Calculated properties

According to r2SCAN+rVV10, the cesium barium mercury antimonide Cs2BaHgSb2 (Pmc21) has a formation energy per atom of -0.8 eV/atom.
At the r2SCAN+D4 level, aluminium antimonate (P-421m) shows a formation energy per atom of -2.4 eV/atom.